Compound; Symmetry; System; Functional; Remark; Result
amorphous SiO2 surface model (OH coverage = 4.1 nm⁻²); -; "band of the Si-O stretch of OH bonded to Si (the higher in wavenumber of 2 such; 2 modes per cell) at the reacting site before the step O-H* + O-Hf(C5H5)(NMe2)2* → (O)2Hf(C5H5)(NMe2)* + HNMe2 (earlier: HfCp(NMe2)3 binds at O-H and loses NMe2 as HNMe2), A_cell = 1.5 nm²"; rev-vdW-DF2; one small patch, and a learned potential made the glass; average length of the stretching bonds 1.613 Å
clean Ir(111); -; "O atom (bonded to C and Ir, and to Ir of the surface; one of 3 alike) of intact adsorbed Ir(acac)3, areal coverage of 0.63 per square nanometer"; r²SCAN ΔSCF on r²SCAN+rVV10 geometries; its lab check passed, but had no case like this; O 1s BE (vs. E_F, one-point calibration to experiment) 531.23 eV
gaseous Y(NH2)(OiPr)2; -; name: amidodiisopropoxoyttrium; binary-encounter-Bethe (BEB) theory on G0W0 levels//ωB97X-D3(BJ); not checked against measurements; "electron-impact ionization rate constant (Maxwellian EEDF, T_e = 2 eV) 8.3e-16 m³/s; electron-impact ionization rate constant (Maxwellian EEDF, T_e = 3 eV) 6.4e-15 m³/s; electron-impact ionization rate constant (Maxwellian EEDF, T_e = 5 eV) 4e-14 m³/s; electron-impact ionization rate constant (Maxwellian EEDF, T_e = 10 eV) 2e-13 m³/s"
amorphous In-Ga-Zn oxide (In:Ga:Zn = 5:1:6); -; "O atom (bonded to 1 In and 3 Zn; to 1 In and 2 Zn without the defect; 2.78 Å from the defect) at interstitial H (charge -1; as H on metal; nearest metals Zn at 1.7 Å, Zn at 1.8 Å, Zn at 2.9 Å, Zn at 2.9 Å and In at 3.1 Å)"; LAK on r²SCAN geometries; "such values missed their lab check; a learned potential made the glass; usually not the lowest form at this charge"; NQCC C_Q for ¹⁷O -3.16 MHz
theta-Al2O3; -; Ga–N defect pair (Ga_Al–N_O), charge 0, spin 1/2, on the Al site with 4 O at a mean 1.77 Å and the O site with 3 Al at a mean 1.79 Å, about C1 symmetry, nucleus: Ga with 3 O at 1.82 to 1.86 Å and 1 N at 1.85 Å, part of the defect, 1.85 Å from the atom with the most spin; DD-PBE0 on HSE06 geometries; -; "e²qQ/h for ⁶⁹Ga 21.4 MHz; net unpaired spin inside the atomic Voronoi polyhedron 0.000 electrons"
perovskite-phase BaTiO3 with La occupying 1 of the Ba sites and N occupying 1 of the O sites in 8 formula units; -; lowest-energy configuration found, zero stress, space group Cm, pseudocubic axes with a ≤ b ≤ c; DFT (LDA); the same calculation in PBEsol on the r2SCAN+rVV10 structure missed its lab check; "high-frequency dielectric constant along a 6.55; ε_∞ (E ∥ b) 6.55; optical dielectric constant along the c axis 6.76"
O in-diffusion at Si-terminated TaSi2(10-12); -; 4.9 O/nm² adlayer (5/cell), weakest-bound atom, subsurface ≤ 2.15 Å deep → 2.15–4.3 Å deep, most stable site of each range, rest on the surface; r²SCAN+rVV10 on rescaled rev-vdW-DF2 geometries; "not checked against measurements; not the effective barrier, as the route passes a lower minimum that would trap the atom"; energy of the saddle point relative to the starting site, without zero-point energy 2.60 eV
aqueous [Ru(C2H4NO2)(OH)3(H2O)]; -; "octahedral, triplet, ligand bound by 1 amine N and 1 carboxyl O; ligand, in any protonation state: glycinate"; B3LYP-D4/C-PCM with no outer waters; -; "bond distance between the ruthenium centre and the carboxyl O donor atom 2.054 Å; ruthenium–amine nitrogen bond length 2.061 Å; shortest Ru–O(hydroxo) bond distance 1.939 Å; longest Ru–OH bond length 1.946 Å; Ru–O(water) bond distance 2.139 Å"
the third transition state in the aqueous cleavage of the B-N bond of B(NH2)2-NHB(NH2)2 (a cluster model of boron nitride) by acid hydrolysis with H3O⁺; -; "3 further explicit waters, etchant at 1 mol/L, associative path; at this point: H transfer"; ωB97M-V/SMD//B3LYP-D4; -; "Wiberg bond index (WBI) for the B-N bond to the departing group 0.82; q_IAO(central B) 0.81 e; IAO charge on the leaving N -0.84 e"
wurtzite AlN; P6_3mc, no. 186; Li–Mg defect pair (Li_Al–Mg_Al), charge 0, spin 3/2, about Cs symmetry, nucleus: Al with 4 N at 1.87 to 1.89 Å, 3.74 Å from the atom with the most spin, mean of 2 alike; hybrid DFT (HSE06); the isotropic part lacks core polarization; "²⁷Al isotropic hyperfine coupling constant -8.88 MHz; ²⁷Al anisotropic hyperfine constant b (A∥ = a + 2b) 0.36 MHz"
cubic diamond (C); -; Be–O defect pair (Be_C–O_C), M_tot = 1 μ_B at q = +1, M_tot = 0 μ_B at q = 0; DFT (r2SCAN); -; "configuration-coordinate difference ΔQ between the q = +1 and q = 0 equilibrium geometries 0.40 amu^½ Å; maximum atomic displacement between charge states +1 and 0 0.08 Å"
HI adsorbed on Mo(110) precovered with 4.5 N(CH3)2 per nm²; -; 1.12 nm² cell; optB88-vdW//rev-vdW-DF2; "the same calculation in rev-vdW-DF2 missed its lab check on clean surfaces; the layer rearranges into a higher form than its reference, and a lower one may exist; an adsorbed state may be short-lived"; adsorption energy difference from the bare surface (positive if weaker) 0.39 eV
the aqueous cleavage of the Si-O bond of Si(CH3)2-O in the ring Si(CH3)2O(SiH2O) (a cluster model of a low-k organosilicate) by F⁻; -; 3 further explicit waters, etchant at 1 mol/L, associative path; LC-ωPBE-D3(BJ)/SMD//B3LYP-D4; "this method missed its lab check; the change with temperature is unreliable"; per-bond log10 TST rate (rate in s⁻¹) for 1 M etchant at T = 80 °C 5.4
a-GaZnO (Ga:Zn = 1:2); -; "O atom (bonded to 1 Ga and 2 Zn; 3.51 Å from the defect) at an O vacancy holding two H (charge +2; as one H on metal and a hydroxyl; the missing O was bonded to 1 Ga and 3 Zn; nearest metals Zn at 1.7 Å, Zn at 2.0 Å, Zn at 2.9 Å, Ga at 3.0 Å and Zn at 3.1 Å)"; HSE06 on r²SCAN geometries; "such values missed their lab check; a learned potential made the glass; includes a lasting rearrangement of the glass"; NQCC C_Q for ¹⁷O 5.71 MHz
oxygen vacancy in amorphous In–Ga–O (In:Ga = 3:1); -; 180-atom cell, configuration 6; HISS + transition-state theory with r²SCAN prefactors; "a learned potential made the glass; not checked against measurements; corrected for the glass's own relaxation"; log10 of the defect diffusion coefficient in cm²/s at 200 °C, with the Fermi level at the CBM and trapping at charge 0 -14.6
amorphous phase of In-Ga-Zn-O with 2:3:1 cation stoichiometry; -; "Ga atom (bonded to 4 O; 2.49 Å from the defect) at interstitial H (charge -1; as a hydroxyl; nearest metals Ga at 2.4 Å, Ga at 2.5 Å, In at 2.6 Å, Ga at 2.8 Å and In at 3.2 Å)"; DFT (r2SCAN); "such values missed their lab check; a learned potential made the glass; the structure isn't a minimum in HSE06; metals trap two of the electrons, and in HSE06 such forms are almost never as stable as charge +1"; "NQCC C_Q for Ga-71 23.8 MHz; electric-field-gradient (EFG) asymmetry η 0.40"
Al(Me-amd)(C2H5)2 on the Al-terminated NiAl(100) surface; -; Me-amd: N,N'-dimethylacetamidinate; rev-vdW-DF2; a bond is so stretched that an adsorbate may be little more than its pieces; "shortest Al-Al bond length at the adsorbate/surface interface 2.54 Å; shortest interfacial C–Al bond, adsorbate C to surface Al 2.08 Å; shortest interfacial N–Al bond, adsorbate N to surface Al 2.00 Å; r(Al–C) within the adsorbate 1.99 Å; d_C–C of the adsorbed species 1.53 Å; longest C-N bond length in the adsorbate 1.54 Å"
Fd-3m diamond doped to a level of 2.8×10²¹/cm³ by replacing 1.56% of its C with Si; -; without spin-orbit coupling, periodic arrangement of neutral dopant atoms, undoped bulk r2SCAN cell dimensions; TASK on r²SCAN geometries; not checked against measurements; "ΔE of the lowest split CBM level (doped minus undoped) -0.093 eV; spectral weight carried by the lowest level arising from the conduction-band-edge splitting 51 %; ΔE_C on doping, 2nd-lowest sublevel of the split edge 0.041 eV; spectral weight of the second-lowest level of the split conduction band edge 46 %"
a-GaZnO (Ga:Zn = 1:5); -; "Zn atom (bonded to 4 O; 3.96 Å from the defect) at interstitial H (charge -1; as H on metal; nearest metals Zn at 1.6 Å, Zn at 1.7 Å, Zn at 2.5 Å, Zn at 3.0 Å and Ga at 3.0 Å)"; LAK on r²SCAN geometries; "such values missed their lab check; a learned potential made the glass; usually not the lowest form at this charge; includes a lasting rearrangement of the glass"; ⁶⁷Zn NQCC (C_Q) 37.6 MHz
single adatom of Re on a one-layer-thick MoS2 sheet; -; -; r²SCAN+rVV10; "this method missed its lab check on metal adatoms; one such structure, met by chance"; atomic adsorption energy with respect to the isolated atom, once incorporated into or reconstructing the surface -3.392 eV
a-InGaO (In:Ga = 1:5); -; "O atom (neighbours Ga at 1.83 Å (which has 4 O), Ga at 1.89 Å (4 O), Ga at 2.14 Å (5 O); 1.45 Å from the defect) at an O vacancy (charge +2; the missing O was bonded to 1 In and 2 Ga; nearest metals Ga at 1.7 Å, Ga at 2.3 Å, In at 2.5 Å, Ga at 3.0 Å and Ga at 3.2 Å)"; HSE06 ΔSCF on r²SCAN geometries; "not checked against measurements; a learned potential made the glass; without the cell's charged background, about 0.2 eV higher per unit of positive charge"; ΔE_B(O 1s) with respect to the pristine-film O average 0.02 eV
Mg3CdTe4; P-43m; Er on Mg's site, an ordered alloy; hybrid DFT (HSE06); this method missed its lab check; minimum stable charge q_min -1 e
all-amorphous HfO2-on-InGa3Zn2O8 stack; -; "Ga atom (bonded to 4 O at 1.76 to 1.89 Å; 2.8 Å from the defect's centre; 2.0 Å into the amorphous InGa3Zn2O8 from the interface) at an O vacancy with added F (charge +1; 1.1 Å into the amorphous InGa3Zn2O8 from the interface) in a stack"; r²SCAN ΔSCF on HSE06 geometries; "atoms' shifts narrowly missed their lab check; one small model of the interface; includes a wider rearrangement of the stack"; XPS binding-energy shift of Ga 2p from the same atom's defect-free value 0.27 eV
Hf on Si's site near the interface of monoclinic HfO2(001) on amorphous SiO2; -; layer: amorphous SiO2, distance from interface 2: 6.3 Å, bonded atoms: 4 O; hybrid DFT (HSE06); one site in one model; "net spin moment, q = 0 0.00 Bohr magnetons; Hf–O bond length, the shortest bond of the Hf atom, in charge state 0 1.915 Å; net atomic charge on the Hf atom from IAO population analysis, charge state 0 1.69 e"
diffusion of the interstitial C along the coincidence interface of tetragonal MoSi2(110) with Ta-terminated WC-type TaN(0001); -; matched at 4:9 surface cells, rotated by 0.1°, TaN strained by 2.8% and 2.5%; RPBE; "the same calculation in r2SCAN missed its lab check; an idealized interface"; energy change on moving the defect from bulk MoSi2 to the boundary (negative if energetically favourable) -3.84 eV
amorphous Ga-Zn oxide (Ga:Zn = 1:1); -; O atom (bonded to 1 Ga and 2 Zn at 1.83 to 1.96 Å), defect-free, quenched sample 5; DFT (r2SCAN); "such values missed their lab check; a learned potential made the glass; the sign means little, as η is near 1"; "NQCC C_Q for ¹⁷O -4.94 MHz; electric-field-gradient (EFG) asymmetry η 0.97"
reaction Pt(MeCp)(CH3)3* → Pt(MeCp)(CH2)(CH3)2* + H* on Pt(111); -; -; harmonic transition-state theory on optB88-vdW//rev-vdW-DF2; "the same calculation in rev-vdW-DF2 missed its lab check on barriers; an adsorbate's ring lies on the surface, and has nearly left its metal"; log10 of the backward rate constant in site⁻¹ s⁻¹ at 300 °C and unit coverages -5.3
one Cs atom on free-standing monolayer 1T-TiS2 with two S vacancies, one in each face and as close as they can be; -; where it lands, in a periodic sheet of 46 atoms; r²SCAN+rVV10; -; Φ (atom side) 4.33 eV
(111) surface of silicon with every outermost atom terminated by a single hydrogen atom; -; etch step (*Si)SiBr3 + HBr(g) → *SiH + SiBr4(g) (HBr breaking the last Si-Si back bond), 1.15 nm² slab model; RPBE//r²SCAN+rVV10; not checked against measurements; "binding energy of the reactant to the surface (negative if bound) 0.07 eV; energy of the separated products relative to the separated reactants -1.00 eV"
Ni2Al3; P-3m1, no. 164; Nb diffusion by exchange with a vacancy, substitutional on the Ni site, paired with V_Ni; optB86b-vdW on r²SCAN geometries; "the same calculation in r2SCAN missed its lab check; may not be converged with the cell's size; an upper bound"; E_a for diffusion at constant c_v 0.85 eV
gas-phase conversion of MoOCl3 to MoO(NH2NH)Cl2 via protonolysis by N2H4 with release of HCl; -; -; ωB97X-D3(BJ); -; "Mo–Cl bond distance (reacting bond, first reactant) 2.24 Å; MBO(Mo–Cl) for the reacting bond in the first reactant 1.09; Mo partial charge in the first reactant (Hirshfeld scheme) 0.76 e; second reactant's reacting H–N bond length 1.02 Å; MBO of the reacting H–N bond in reactant 2 0.99"
gas-phase conversion of VCl4 to V(NH2NH)Cl3 via protonolysis by N2H4 with release of HCl; -; -; transition-state theory with Eckart tunneling on PW6B95-D3(BJ)//ωB97X-D3(BJ); "the same calculation in ωB97M-V missed its lab check on rates; overstated, as the saddle lies below the reactants"; "log10(k_∞/cm³ molecule⁻¹ s⁻¹) at 100 °C -12.2; log10(k_∞/cm³ molecule⁻¹ s⁻¹) at 200 °C -12.6; log10(k_∞/cm³ molecule⁻¹ s⁻¹) at 300 °C -12.9; log10(k_∞/cm³ molecule⁻¹ s⁻¹) at 400 °C -13.1"